Simulation summary

We ran DFT-PBE on YSc2AlN4 in C2/m, no. 12 (-1% biaxial strain parallel to (100)) and found that its maximum first-shell Y–neighbour separation r_max is 2.335 Å and its εzz (z normal to the (100) plane) is 0.467 %.